Ru3Rh3H4 [R-3m]; DFT (r2SCAN); density: 11.20 g/cm³; energy relative to competing phases: 120 meV per atom; cohesive energy: 4.36 eV per atom; density of states at the Fermi level: 0.71 per eV per atom
Ti$_2$NbC$_2$N [Immm]; DFT (r2SCAN); density: 6.08 g/cm³; energy relative to competing phases: 30 meV per atom; cohesive energy: 7.15 eV per atom; density of states at the Fermi level: 0.29 per eV per atom
silicon carbide (SiC) [Pbca]; DFT (r2SCAN); density: 3.18 g/cm³; cohesive energy: 6.40 eV per atom [measured: SiC (hexagonal, P63mc): density 3.2 g/cm³ (300 K); SiC (zincblende, F-43m): cohesive energy 6.37 eV per atom]
CrWO$_4$ [C2/m]; DFT (r2SCAN); density: 7.95 g/cm³; cohesive energy: 6.15 eV per atom
TiPd$_5$Au$_2$ [P4/mmm]; DFT (r2SCAN); density: 13.05 g/cm³; energy relative to competing phases: 1 meV per atom; cohesive energy: 4.41 eV per atom; density of states at the Fermi level: 0.56 per eV per atom
LaPr4Ga [P-3m1]; DFT (r2SCAN); density: 6.14 g/cm³; energy relative to competing phases: 118 meV per atom; density of states at the Fermi level: 0.96 per eV per atom
AgBi$_2$InS$_5$ [C2/m]; DFT (r2SCAN); density: 6.22 g/cm³; energy relative to competing phases: 21 meV per atom; cohesive energy: 3.21 eV per atom
dolomite-type SrSn(BO$_3$)$_2$; DFT (r2SCAN); density: 4.51 g/cm³; energy relative to competing phases: -22 meV per atom; cohesive energy: 6.04 eV per atom
tungsten monoboride (WB) [Cmcm]; DFT (r2SCAN); density: 15.47 g/cm³; energy relative to competing phases: 84 meV per atom; cohesive energy: 7.37 eV per atom; density of states at the Fermi level: 0.39 per eV per atom [measured: WB (tetragonal, I41/amd): density 16 g/cm³ (X-ray density), cohesive energy 7.73 eV per atom (atomization energy from thermochemical data at 298 K)]
Rb$_{10}$Ca$_2$O$_7$ [C2]; DFT (r2SCAN); density: 3.55 g/cm³; energy relative to competing phases: 91 meV per atom; cohesive energy: 3.08 eV per atom
2H-NbSe2 [P63/mmc]; DFT (r2SCAN); density: 5.91 g/cm³; energy relative to competing phases: -57 meV per atom; cohesive energy: 4.84 eV per atom; density of states at the Fermi level: 0.29 per eV per atom [measured: density 6.3 g/cm³]
Cs$_6$Sn$_{43}$H$_6$ [R32]; DFT (r2SCAN); density: 5.27 g/cm³; energy relative to competing phases: 47 meV per atom; cohesive energy: 2.97 eV per atom
NaCl-type yttrium monotelluride; DFT-PBEsol; density: 6.40 g/cm³; energy relative to competing phases: 38 meV per atom; density of states at the Fermi level: 0.57 per eV per atom
CsRbBi2 [P21/c]; DFT (r2SCAN); density: 5.44 g/cm³; energy relative to competing phases: -1 meV per atom; cohesive energy: 2.01 eV per atom
NdZrCrB6 [Pbam]; DFT (r2SCAN); density: 6.24 g/cm³; energy relative to competing phases: 3 meV per atom; density of states at the Fermi level: 0.12 per eV per atom
Ca$_4$GeSi [Cmmm]; DFT (r2SCAN); density: 2.04 g/cm³; energy relative to competing phases: 179 meV per atom; cohesive energy: 3.27 eV per atom; density of states at the Fermi level: 0.02 per eV per atom
Ba$_7$Mn$_4$O$_{15}$ [P2$_1$/c]; r2SCAN+U; density: 6.13 g/cm³; energy relative to competing phases: -15 meV per atom
Mg$_5$Ag$_2$P$_4$ [I$\bar{4}$2m]; DFT (r2SCAN); density: 3.43 g/cm³; energy relative to competing phases: 63 meV per atom; cohesive energy: 3.10 eV per atom
AlSi$_3$C$_3$ [P6$_3$/mcm]; DFT (r2SCAN); density: 3.14 g/cm³; cohesive energy: 5.76 eV per atom; density of states at the Fermi level: 0.03 per eV per atom
KInSb4 [Fdd2]; r2SCAN+rVV10; density: 5.25 g/cm³; energy relative to competing phases: 72 meV per atom; cohesive energy: 2.68 eV per atom
copper disulfide (CuS$_2$) [R3m]; rev-vdW-DF2; density: 3.54 g/cm³; energy relative to competing phases: 270 meV per atom; density of states at the Fermi level: 0.54 per eV per atom [measured: CuS2 (pyrite type, Pa-3): density 4.24 g/cm³]
antiperovskite rubidium auride oxide; DFT (r2SCAN); density: 4.59 g/cm³; energy relative to competing phases: 18 meV per atom
PuNbO$_5$ [C2/m]; DFT (r2SCAN); density: 6.22 g/cm³; cohesive energy: 6.32 eV per atom
CuSiB$_6$ [Cmce]; r2SCAN+rVV10; density: 3.66 g/cm³; energy relative to competing phases: 56 meV per atom; cohesive energy: 5.82 eV per atom
CsCuPTeSe2 [P21/c]; DFT (r2SCAN); density: 4.44 g/cm³; energy relative to competing phases: 14 meV per atom; cohesive energy: 3.12 eV per atom
Dy$_6$ReO$_{12}$ [R$\bar{3}$]; DFT (r2SCAN); density: 8.81 g/cm³; energy relative to competing phases: -16 meV per atom
KNaCa$_2$W$_2$Re$_2$O$_{16}$ [P2]; DFT (r2SCAN); density: 5.66 g/cm³; energy relative to competing phases: 19 meV per atom; cohesive energy: 5.87 eV per atom
aluminium arsenate (AlAsO$_4$) [I4$_1$md]; DFT (r2SCAN); density: 5.12 g/cm³; energy relative to competing phases: 22 meV per atom; cohesive energy: 5.12 eV per atom [measured: AlAsO4 (P3121): density 3.25 g/cm³]
Fe$_2$Sn$_3$Sb [Fmm2]; DFT (r2SCAN); density: 8.24 g/cm³; energy relative to competing phases: 161 meV per atom; cohesive energy: 3.45 eV per atom; density of states at the Fermi level: 0.39 per eV per atom
calcium sulphate (CaSO$_4$) [I$\bar{4}$2m]; r2SCAN+rVV10; density: 3.06 g/cm³; energy relative to competing phases: 19 meV per atom; cohesive energy: 5.21 eV per atom [measured: CaSO4 (Cmcm): cohesive energy 2887.8 kJ/mol (298 K, standard enthalpy of atomisation); CaSO4 (orthorhombic, Cmcm): density 2.96 g/cm³ (298 K)]
PbAs2Te4 [Pnma]; r2SCAN+rVV10; density: 6.76 g/cm³; energy relative to competing phases: 96 meV per atom; cohesive energy: 2.80 eV per atom
Be$_4$Sb$_2$SiTe$_3$ [I$\bar{4}$m2]; DFT (r2SCAN); density: 4.89 g/cm³; energy relative to competing phases: 25 meV per atom; cohesive energy: 3.43 eV per atom